DFT results

r2SCAN predicts that Li2Ag2Au2InAl [P-4m2] has an imaginary part of the interband dielectric function at 0.5 eV of 57, an imaginary part of the interband dielectric function at 0.75 eV of 53, an imaginary part of the interband dielectric function at 1 eV of 24, an imaginary part of the interband dielectric function at 1.25 eV of 11, an imaginary part of the interband dielectric function at 1.5 eV of 6.3 and an imaginary part of the interband dielectric function at 2 eV of 5.4. r2SCAN+U predicts that CsSrVF6 [Imma] has a hole eff. mass (c direction) of 41 m₀. r2SCAN gives Sr2AmVO6 [Fm-3m] a density of states at the Fermi level of 0.22 per eV per atom. r2SCAN+rVV10 shifted to the HSE06 gap gives C14H8O3 [C2/c] a direct-transition absorption onset at α = 1 × 10⁴ cm⁻¹ of 2.86 eV, a calculated energy difference ΔE (absorption onset minus band gap) of 0.04 eV, a direct-transition absorption onset at α = 10 × 10⁴ cm⁻¹ of 2.92 eV, a direct absorption coefficient at 589 nm of 0.00 per μm and an ideal solar cell efficiency for a 0.5 μm thick absorber with direct absorption only of 6.2 %. r2SCAN predicts that LiCdGaF6 [P-31c] has an enthalpy of formation of -2.85 eV/atom. r2SCAN predicts that HfNiGa2 [Cmcm] has an imaginary part of the interband dielectric function at 3 eV of 15 and an imaginary part of the interband dielectric function at 5 eV of 13. r2SCAN gives YMg3Co [P2_1/m] a B0 of 46 GPa. r2SCAN gives Sc6Ge2SiTe3 [C2/m] an electric field gradient (EFG) Vzz at silicon nuclei of -0.11 ×10²¹ V/m² and an EFG asymmetry (Si) of 0.97. r2SCAN+rVV10 shifted to the HSE06 gap gives RbPdUS3 [Cmcm] a calculated energy difference ΔE (absorption onset minus band gap) of 0.19 eV, a direct-transition absorption onset at α = 10 × 10⁴ cm⁻¹ of 1.37 eV, a direct absorption coefficient at 589 nm of 26 per μm and an ideal solar cell efficiency for a 0.5 μm thick absorber with direct absorption only of 26.5 %. r2SCAN gives Li2Cu2PuS4 [C2/m] a me*[010] of 3.4 m₀, an electron effective mass m* along a direction tilted 5° from the reciprocal axis a* of 4.5 m₀ and an electron effective mass in a direction tilted 5 degrees from the c axis of 26 m₀. r2SCAN+rVV10 gives TlZrH2Cl8 [C2/m] a first-neighbor distance r(H–Cl) of 1.33 Å, a first-neighbor distance r(Zr–Cl) of 2.44 Å and a first-neighbor distance r(Tl–Cl) of 2.77 Å. r2SCAN gives Zr4InN [P2/m] an imaginary part of the interband dielectric function at 0.5 eV of 63, an imaginary part of the interband dielectric function at 0.75 eV of 48, an imaginary part of the interband dielectric function at 1 eV of 37, an imaginary part of the interband dielectric function at 1.25 eV of 28, an imaginary part of the interband dielectric function at 1.5 eV of 25 and an imaginary part of the interband dielectric function at 2 eV of 18.